With r2SCAN+rVV10, we obtain for Mg₃Sc₄Rh (P4/mmm, #123) (remark: doubtful: the average over energy may be far from the value at the Fermi level itself, and can even change the other way) a near-Fermi-level density of states (DOS, window half-width ≈ 0.2 eV) of 0.809 states/eV per atom.